Q: What does r²SCAN+rVV10 give for monoclinic Ti₂IrS₆ in No. 12?
A: The average interband ε₂ between 800 and 2500 nm is 12.

Q: What does r²SCAN give for tetragonal ZrMnGe₂ in No. 129?
A: The average interband ε₂ between 800 and 2500 nm is 44.

Q: What does r²SCAN give for Hf5In2 in C2/m?
A: The average interband ε₂ between 800 and 2500 nm is 37.

Q: What does r²SCAN+rVV10 give for monoclinic Sc₅ZrSb₆ in No. 12?
A: The average interband ε₂ between 800 and 2500 nm is 11.

Task: estimate the r²SCAN result for monoclinic CoNiAs₄ in No. 10.
Answer: average interband ε₂ between 800 and 2500 nm 16

Task: estimate the r²SCAN result for orthorhombic Y₅Sn₂Si₂ in No. 64.
Answer: average interband ε₂ between 800 and 2500 nm 26

Q: What does r²SCAN give for trigonal Zr₁₀Ge₆C in No. 162?
A: The average interband ε₂ between 800 and 2500 nm is 26.

Task: estimate the r²SCAN result for hexagonal Ta₂Co₃Si in No. 194.
Answer: average interband ε₂ between 800 and 2500 nm 56

Task: estimate the r²SCAN result for rhombohedral Ba₃Pd₈Ag in No. 160.
Answer: average interband ε₂ between 800 and 2500 nm 23

Task: estimate the r²SCAN result for tetragonal ScHfZr₂N in No. 123.
Answer: average interband ε₂ between 800 and 2500 nm 34

Q: What does r²SCAN give for hexagonal CaNb₆Sn₆ in No. 191?
A: The average interband ε₂ between 800 and 2500 nm is 39.

Task: estimate the r²SCAN result for tetragonal Nb₄MoSb₄ in No. 87.
Answer: average interband ε₂ between 800 and 2500 nm 37

Q: What does r²SCAN give for monoclinic Pd₈Sb₂S in No. 12?
A: The average interband ε₂ between 800 and 2500 nm is 35.

Task: estimate the r²SCAN result for tetragonal MgV₄Ir₅ in No. 123.
Answer: average interband ε₂ between 800 and 2500 nm 37

Task: estimate the r²SCAN result for TiNb4Mn5 in P4/mmm.
Answer: average interband ε₂ between 800 and 2500 nm 19

Q: What does r²SCAN give for Zr2NiSn in P21/m?
A: The average interband ε₂ between 800 and 2500 nm is 31.

Q: What does r²SCAN+rVV10 give for monoclinic Y₆SnGe₂Te₃ in No. 12?
A: The average interband ε₂ between 800 and 2500 nm is 12.

Task: estimate the r²SCAN+rVV10 result for YIn2SnSe4 in P2/m.
Answer: average interband ε₂ between 800 and 2500 nm 8.7

Task: estimate the r²SCAN result for tetragonal SrTiRh in No. 129.
Answer: average interband ε₂ between 800 and 2500 nm 21

Task: estimate the r²SCAN result for hexagonal NbRhZn in No. 194.
Answer: average interband ε₂ between 800 and 2500 nm 32

Task: estimate the r²SCAN result for orthorhombic La₂Ru₂In in No. 71.
Answer: average interband ε₂ between 800 and 2500 nm 35

Q: What does r²SCAN give for Rh2ZrGa in I4/mmm?
A: The average interband ε₂ between 800 and 2500 nm is 15.

Q: What does r²SCAN give for orthorhombic Ti₅Ga₂P₂ in No. 64?
A: The average interband ε₂ between 800 and 2500 nm is 35.

Q: What does r²SCAN give for CoPdSb4 in P2/m?
A: The average interband ε₂ between 800 and 2500 nm is 23.